At the PBE level, SnCdSe₂ (space group R3̄m, #166) shows a heat of formation of -0.45 eV per atom.
At the MACE-MPA-0 (machine-learned potential) level, Ti₂TaHfSi₄ (space group Pmm2, #25) shows a heat of formation of -0.43 eV per atom.
According to PBE, HgCaMg₂Se₄ (space group R3m, #160) has a heat of formation of -1.08 eV per atom.
According to PET-OMat-S (machine-learned potential), WTiN₂ (space group P3m1, #156) has a heat of formation of -0.76 eV per atom.
According to PBEsol+D3(BJ), GaInSSe (space group R3m, #160) (remark: doubtful: it includes the strain energy of another functional's geometry) has a heat of formation of -0.55 eV per atom.
According to rev-vdW-DF2, AlBNSb (space group P3m1, #156) has a heat of formation of 0.05 eV per atom.
According to r²SCAN, Ni₃VSi₄ (space group Pm, #6) (remark: doubtful: it includes the strain energy of another functional's geometry) has a heat of formation of -0.36 eV per atom.
At the LDA level, ordered Ta₀.₅Nb₀.₅Co₃ (space group P4/mmm, #123) (remark: doubtful: it includes the strain energy of another functional's geometry) shows a heat of formation of -0.30 eV per atom.
At the PET-OMAD-S (machine-learned potential) level, Hg₃CdS₂Se₂ (space group P3m1, #156) shows a heat of formation of -0.28 eV per atom.
At the PBEsol level, GaIn₅P₆ (space group P4̄m2, #115) shows a heat of formation of -0.22 eV per atom.
According to PBE, LaBiAl2O6 (space group P-3m1) has a heat of formation of -2.47 eV per atom.
According to MACE-MPA-0 (machine-learned potential), In2AlP2As (space group I-4m2) has a heat of formation of -0.34 eV per atom.